Simulation summary

formula & system & theory & remark & result \\
\hline
Nb solute at the Σ7(21$\bar{3}$0)[0001] STGB in hcp Ru & area per solute atom of 0.61 nm² & DFT-r2SCAN & only its sign was checked against measurements; the host has moments that may be an artifact & Δ(2γ_int) per solute atom in the Rice-Wang model, solute in the as-cleaved position (negative = embrittling) 0.55 eV; change in the Griffith work of interfacial separation due to the solute (solute left at the site where cleavage finds it) 0.14 J m-2 \\
Pca2₁ ZrO$_{2}$ with 6.25% Zn on cation sites, compensated by vacancies on 3.12% of O sites & zero stress, single Zr$_{30}$Zn$_{2}$O$_{62}$ SQS, lowest-energy unconstrained switching path found, 32 f.u. reversed & r²SCAN+rVV10 & - & cell volume per cation at the saddle point 33.79 Å³; calculated energy gap (at the transition state) 4.09 eV \\
antipolar Pbca ZrO$_{2}$ (100) slab in vacuum (6 cation layers) & NH$_{3}$ adsorbed on both surfaces at 2 per 27 Å² each, indexed to lattice parameters 10.1, 5.3 and 5.1 Å & HSE06 on r²SCAN+rVV10 geometries & not checked against measurements; sensitive to the arrangement of H; the k-mesh can miss a band edge & mean IE of the two faces 5.32 eV \\
α-cristobalite SiO2(101) with 4.9 F per nm² & etch step (*O)2SiF2 + HCl(g) → (*O)SiClF2 + *OH (HCl breaking the Si-O back bond; once the site has reacted with 1 HF), 1.63 nm² cell & r²SCAN+rVV10 & - & Si-Cl distance at the transition state (a bond that the reaction forms) 2.42 Å; O-H distance at the transition state (a bond that the reaction forms) 1.15 Å; scissile Cl–H bond length in the transition structure 1.60 Å; scissile Si–O bond length in the transition structure 1.77 Å; TS imag. freq. (lower limit) 429 1/cm \\
Al$_{2}$O$_{3}$ (amorphous, initially bare) after HCl adsorption to a surface coverage of 7.2 per square nanometer & simulation cell with a 1.11 nm² cross-section parallel to the surface & HSE06//r²SCAN+rVV10 & a rebuilt layer, which a real surface needn't reach; one patch of a glass that a learned potential made & vacuum-referenced VBM of the slab's upper half -9.21 eV; lowest unoccupied eigenvalue of the upper half of the slab, aligned to the vacuum level -3.75 eV \\
hcp Ru(0001) / C11b WSi2(110) junction & bottom layer first, 3 lower to 1 upper surface cells, strain at most 2%, close-packed rows parallel & DFT-PBEsol & the same calculation in r2SCAN missed its lab check; an idealized interface & Ru/WSi$_{2}$ work of adhesion, Ru lower and WSi$_{2}$ upper 5.23 J m-2 \\
pristine AlN(10$\bar{1}$0) & F atom (in F4W; bonded to W; F-W 1.87 Å) of reacted WF6 (split into F4W (on Al and N) and 2 × F (on Al)), coverage 1.08 × 10¹⁴ cm⁻² & r²SCAN on r²SCAN+rVV10 geometries & other products may be lower & F Bader charge (ground state) -0.60 e; net Bader charge of the core-ionized fluorine atom, core-hole charge included 0.06 e; adsorbate Bader electron gain in the core-hole state (overstates charge transfer) 0.48 \\
Si-doped rocksalt AlN with Si on 18.8% of cation sites and charge-compensating cation vacancies on 6.25% & fully relaxed, single Al$_{36}$Si$_{9}$N$_{48}$ SQS & DFT (LDA) & not checked against measurements & unit-cell edge length a 3.982 Å \\
F at O's lattice site in an m-HfO$_{2}$(010) stack between TiN(001) electrodes & interface 1, m-HfO$_{2}$ side, 4.4 Å from the electrode's surface plane, site bonded to 3 Hf, 9.4×10¹³ /cm² & DFT-r2SCAN & one site in one model; includes another atom's leaving its site; includes a wider rearrangement of the stack; not checked against measurements & defect formation energy at the electrode Fermi level, referenced to F$_{2}$ and O$_{2}$ molecules -1.91 eV \\
amorphous InGaZnO4 (cooled at 270 K/ps) & interstitial H (charge 0; as H on metal; nearest metals Zn at 1.8 Å, Ga at 2.3 Å, Zn at 2.4 Å, Ga at 2.5 Å and Ga at 3.3 Å) & DFT-r2SCAN & not checked against measurements; a learned potential made the glass; the structure isn't a minimum in HSE06; this form is never the stable one in HSE06 & square root of the second central moment of the full EPR spectrum due to In, Ga and H hyperfine interactions 18.6 mT; overall ESR hyperfine broadening from In, Ga and H nuclei (standard deviation σ, single dominant nucleus excluded) 4.7 mT; participation ratio (PR) of the spin density as a fraction of a roughly 170-atom cell 0.033 \\
Tl-doped Ge (Fd-3m, 3.4×10²⁰ cm⁻³, 0.781 at.% substitutional Tl) & periodic dopant array, charge state q = 0, cell fixed to the undoped r2SCAN lattice, local symmetry -43m & DFT-r2SCAN & not checked against measurements & mean nearest-neighbour distance of thallium 2.581 Å; displacement Δr of Tl relative to the host lattice site 0.00 Å; avg. NN bond length of the replaced host atom (undoped) 2.458 Å \\
Si(001)-2×1, clean, simulated with four surface dimers per cell & reaction SiH2Cl2(g) → SiH2Cl* + Cl* (dissociative adsorption; the two halves go to facing atoms of two dimer rows) at whichever two nearby dimer atoms give the lowest path (bare Si and bare Si), cell cross-section 1.18 nm² parallel to the surface & r²SCAN+rVV10 & this method missed its lab check on barriers; a spin crossing wasn't calculated; a state with two lone dangling bonds may have a lower, spin-polarized form; no saddle was found; the barrier from the intact adsorbed state is unknown & activation barrier relative to the start of the reaction pathway 0.00 eV \\
one Ta atom on free-standing pristine monolayer 1T-SnS2 & where it lands, in a periodic sheet of 48 atoms & HSE06+rVV10 on r²SCAN+rVV10 geometries & - & ε$_{HOMO}$ relative to E$_{vac}$ on the atom's side -6.62 eV; E$_{LUMO}$ − E$_{vac}$ (atom side) -5.33 eV \\
gaseous GeH3(iPr)⁺ & doublet, cation of: isopropylgermane & ωB97X-D3(BJ) & - & zero-point vibrational energy 3.125 eV \\
a 2-atom Au cluster on monolayer h-BN & lowest form found, unreacted with the surface & HSE06+D3(BJ)//r²SCAN+rVV10 & the same calculation in r2SCAN+rVV10 missed its lab check & cluster binding energy per atom vs. separated adatoms on the surface (positive = bound) 1.24 eV; detachment energy of one atom to an isolated adatom 2.48 eV; average binding energy per atom of the supported cluster, free-atom reference (positive = bound) 1.56 eV \\
grain-boundary S in fcc Cu (Σ13 symmetric tilt, plane (320), axis [001]) & substitutional solute on the Cu site, 1.45 atoms nm⁻² & DFT-r2SCAN & - & nearest-neighbor S-Cu distance (shortest) 2.23 Å; net atomic charge of the S solute from Bader analysis -0.81 e; solute-induced expansion normal to the boundary (relative to the clean boundary) 0.01 Å \\
the reaction CH3C(CH3)N* → CH3C(CH2)N* + H* on Si-terminated NiSi2(111) & - & rev-vdW-DF2 & - & transition-state C–H bond length for the bond being broken 1.69 Å; imaginary frequency of the transition state (magnitude, rigid slab) 678 1/cm; net adsorbate charge at the transition state from Bader analysis -1.35 e; zero-point energy correction to the forward activation energy -0.14 eV \\
gas-phase ligand exchange SiH2Cl2 + Al(N(CH3)2)3 → SiHCl2N(CH3)2 + AlH(N(CH3)2)2 & - & ωB97X-D3(BJ) & - & singlet TS entropy with respect to the isolated reactants (step 1 of 2, 298 K, 1 bar) -192.7 J/(mol K); ZPE contribution to ΔH‡ referenced to infinitely separated reactants (singlet channel, step 1 of 2) 9.7 kJ mol⁻¹ \\
isolated S⁰–Cl⁰ atom pair & projectile: S, target: Cl at rest, energy: lab frame, scattering: classical, potential: repulsive part, state: lowest found & scalar-relativistic r²SCAN & not checked against measurements & S$_{n}$ at 190 eV 309 eV Å²; S$_{n}$ at 571 eV 525 eV Å²; S$_{n}$ at 1904 eV 759 eV Å²; S$_{n}$ at 5713 eV 975 eV Å² \\
interstitial N atom beneath the Mo(110) surface & weakest-bound N at 5.3 atoms/nm² (3/cell), most stable site at 2.15–4.3 Å depth, others still adsorbed & r²SCAN+rVV10 on rescaled rev-vdW-DF2 geometries & the same calculation in rev-vdW-DF2 missed its lab check on pure metals & relative energy (on-surface nitrogen taken as zero) 1.71 eV \\
the reactant complex of the gas-phase protolysis WH2Cp2 + CH3OH → WH(CH3O)Cp2 + H2 & singlet & r²SCAN-D4//ωB97X-D3(BJ) & not checked against measurements & H$_{rel}$ (298 K, separated reactants as zero) -29.6 kJ mol⁻¹ \\
germanium substituting for indium together with added hydrogen near the amorphous Al$_{2}$O$_{3}$/amorphous In$_{3}$GaZn$_{2}$O$_{8}$ interface & depth in a-In$_{3}$GaZn$_{2}$O$_{8}$ = 2.3 Å, relative to interface 1 & DFT-HSE06 & one site in one model & total spin moment in charge state +2 0.00 μB \\
6L MoS$_{2}$ (AbA/BcB/AbA/BcB/AbA/BcB) & stacking order: bottom → top, anions: uppercase & optB86b-vdW & not checked against measurements & energy of the valence band top measured from the vacuum level above -5.513 eV; CBM energy referenced to the top-surface vacuum level -4.556 eV \\
amorphous HfO2 with 6.7 OH per nm² & reaction MoO2Cl2 → MoO2Cl* + Cl* at a full inhibitor layer of trimethoxy(propyl)silane (bound by Si(nPr)(OMe)3 + H* → SiC5H13O2* + CH4O; 2.5 per nm²), less one molecule per cell,, 1.19 nm² cell & ωB97M-V//r²SCAN+rVV10 & not checked against measurements; from a constrained structure, not a true saddle; one patch of a glass that a learned potential made & apparent barrier (transition state vs. separated reactants) -1.34 eV; activation energy E$_{a}$ referenced to the adsorbed state 0.19 eV; transition-state energy difference between the inhibited and uninhibited surfaces (inhibited − uninhibited, each at its best site) 0.27 eV \\